1. InTe, sheet, two layers, parallel, Te over Te: PBE+D3(BJ) lattice constant a 4.302 Å, mean distance to the nearest neighbour 2.822 Å, height between the outermost atoms 15.26 Å, spacing of the two layers' centres 9.645 Å
2. CdHgZn2Se2Te2 (#6), 1/1 superlattice: PET-OMat-S (machine-learned potential) volume 29.9 Å³/atom
3. Al3AsSb2 (#156): revPBE+D3(BJ) hole mass (harmonic mean over directions) 0.175 m_e
4. SrSeS (#65), 1/1 superlattice: PBEsol+D3(BJ) calculated band gap 0.87 eV
5. PbCl2, sheet, two layers, turned 180°, Cl over Cl: rev-vdW-DF2 binding energy of the two layers 0.081 J/m²
6. La2Te2BrCl (#26), 1/1 superlattice: MACE-MPA-0 (machine-learned potential) volume 29.6 Å³/atom
7. YTaSiGe (#7), 2/2 superlattice: DFT-PBE density of states within about 0.4 eV of the Fermi level 0.363 states/eV per atom
8. CuPt-ordered GaAlAs2: hybrid DFT (HSE06) calculated band gap 1.49 eV
9. Ga2AlAs2Sb (#44): DFT-PBE formation energy -0.28 eV/atom
10. Hg4S3Se (#38): Stillinger-Weber (force field) volume 25.8 Å³/atom
11. TaTiNb2C2 (#156), 2/2 superlattice: DFT-PBE density of states within about 0.4 eV of the Fermi level 0.592 states/eV per atom
12. CuAu-ordered Ga2PAs: PBEsol+D3(BJ) (remark: doubtful) electron effective mass 0.09 m_e